{"formula": "a-SiO₂ (4.1 OH/nm²)", "case": "band of the antisymmetric C-H stretch of CH2 bonded to two C (mixed with the antisymmetric C-H stretch of CH2 bonded to C and Si; one mode per cell) at the reacting site after the step O-H* + Si(nPr)Cl3 → O-Si(nPr)Cl2* + HCl, slab model with a cell area of 1.5 nm²", "xc": "PBEsol", "remark": "not checked against measurements; one small patch, and a learned potential made the glass; the product may have lower forms; rough, from few k-points", "in-plane infrared intensity I_x + I_y per cell [km/mol]": 0.5}
{"formula": "H–Si(100)(2×1) with one Si–H bond per dimer atom", "case": "band of the skeletal bend at CH bonded to two C and Ru (mixed with the antisymmetric Ru-C stretch of CH bonded to two C and Ru; 2 modes per cell) at the reacting site after the step Si-H* + RuCp2 → Si-Ru(C5H5)* + CpH, slab model with a cell area of 1.2 nm²", "xc": "PBEsol", "remark": "not checked against measurements; the product may have lower forms; rough, from few k-points", "in-plane infrared intensity I_x + I_y per cell [km/mol]": 220}
{"formula": "AlN(10-10) with NH₂ and H coadsorbed one per site on all first-layer Al and N atoms respectively", "case": "band of the bend of NH bonded to Al and Hf (the higher in wavenumber of 2 such; one mode per cell) at the reacting site after the step N-H* + Hf(NEtMe)4 → N-Hf(NEtMe)3* + HNEtMe, slab model with a cell area of 0.9 nm²", "xc": "PBEsol", "remark": "not checked against measurements; the product may have lower forms", "IR band intensity per simulation cell (electric field along the surface normal) [km/mol]": 65}
{"formula": "H–Ge(100)(2×1) with one Ge–H bond per dimer atom", "case": "band of the Ge-H stretch of GeH bonded to three Ge (one mode per cell) at the reacting site before the step Ge-H* + SiMe3(NMe2) → Ge-NMe2* + SiHMe3, slab model with a cell area of 1.3 nm²", "xc": "PBEsol", "remark": "not checked against measurements; rough, from few k-points", "in-plane infrared intensity I_x + I_y per cell [km/mol]": 38}
{"formula": "hydroxylated (0001) surface of α-Al₂O₃ at a bridging OH coverage of 15.3 nm⁻²", "case": "band of the O-H stretch of OH bonded to two Al (the lower in wavenumber of 2 such; 2 modes per cell) at the reacting site before the step O-H* + Hf(OMe)4 → O-Hf(OMe)3* + MeOH, slab model with a cell area of 1.4 nm²", "xc": "rev-vdW-DF2", "remark": "not checked against measurements", "IR band intensity per simulation cell (electric field along the surface normal) [km/mol]": 13}
{"formula": "Si₀.₂₅Ge₀.₇₅(001) slab with 2×1 reconstruction and H passivation of the remaining surface sites", "case": "band of the antisymmetric Ge-H stretch of GeH3 bonded to Si (4 modes per cell) at the reacting site after the step Ge2H6(g) → GeH3* + GeH3* (at the two atoms of one dimer (bare Si and bare Si)), slab model with a cell area of 2.5 nm²", "xc": "PBEsol", "remark": "not checked against measurements; the product may have lower forms", "IR band intensity per simulation cell (electric field along the surface normal) [km/mol]": 21}
{"formula": "adsorbate-free Ru(0001)", "case": "band of the skeletal bend at Ru bonded to C and 9 Ru (mixed with the skeletal bend at CH2 bonded to C and three Ru; antisymmetric Ru-C stretch of CH2 bonded to C and three Ru; one mode per cell) at the reacting site before the step Et* + H* → C2H6 (earlier: C2H6 dissociates at a bond to H), slab model with a cell area of 1.0 nm²", "xc": "PBEsol", "remark": "not checked against measurements", "IR band intensity per simulation cell (electric field along the surface normal) [km/mol]": 0.0}
{"formula": "bare β-Si3N4(0001)", "case": "band of the symmetric Si-N stretch of N bonded to Hf and two Si (mixed with the skeletal bend at Si bonded to Cl, Hf and three N; one mode per cell) at the reacting site after the step HfCl4 → HfCl3* + Cl*, 1.5 nm² cell", "xc": "PBEsol", "remark": "not checked against measurements; the product may have lower forms; less sure, as it couples to atoms that were held", "IR band intensity per simulation cell (electric field along the surface normal) [km/mol]": 110}
{"formula": "hydroxylated m-ZrO₂(-111) with 4.5 bridging OH/nm²", "case": "band of the O-H stretch of OH bonded to Hf and Zr (one mode per cell) at the reacting site after the step O-H* + HfCl4 → O-HfCl3* + HCl, slab model with a cell area of 1.3 nm²", "xc": "rev-vdW-DF2", "remark": "not checked against measurements; the product may have lower forms", "IR band intensity per simulation cell (electric field along the surface normal) [km/mol]": 1.8}
{"formula": "hydroxylated m-HfO₂(-111) surface (OH coverage: 2.3 nm⁻² terminal, 2.3 nm⁻² bridging)", "case": "band of the antisymmetric C-O stretch of O bonded to C and Hf (one mode per cell) at the reacting site after the step OH* + CF3COOH → O2CCF3* + H2O, slab model with a cell area of 1.3 nm²", "xc": "r2SCAN+rVV10", "remark": "not checked against measurements; the product may have lower forms", "IR band intensity per simulation cell (electric field along the surface normal) [km/mol]": 0.1}
{"formula": "hydroxylated bixbyite In₂O₃(111) slab carrying 3.4 bridge-bonded OH per nm²", "case": "band of the bend of OH bonded to three In (the lower in wavenumber of 2 such; one mode per cell) at the reacting site after the step O-H* + MoO2Cl2 → O-MoO2Cl* + HCl, slab model with a cell area of 1.8 nm²", "xc": "PBEsol", "remark": "not checked against measurements; noisy force constants; the product may have lower forms", "IR band intensity per simulation cell (electric field along the surface normal) [km/mol]": 2.3}
{"formula": "clean Si0.75Ge0.25(001)-2×1", "case": "band of the rock of SiH2 bonded to two Si (mixed with the motion of the slab's own bonds; torsion of SiH2 bonded to Si; the lower in wavenumber of 2 such; one mode per cell) at the reacting site after the step Si2H6(g) → Si2H5* + H* (at the two atoms of one dimer (bare Si and bare Si)), slab model with a cell area of 2.4 nm²", "xc": "PBEsol", "remark": "not checked against measurements; the product may have lower forms; less sure, as it couples to atoms that were held", "IR band intensity per simulation cell (electric field along the surface normal) [km/mol]": 0.2}
{"formula": "a-InGaZnO₄ (6.9 OH/nm²)", "case": "band of the bend of OH bonded to two Zn (the 2nd highest in wavenumber of 3 such; one mode per cell), slab model with a cell area of 1.2 nm²", "xc": "r2SCAN+rVV10", "remark": "not checked against measurements; one small patch, and a learned potential made the glass", "IR band intensity per simulation cell (electric field along the surface normal) [km/mol]": 0.8}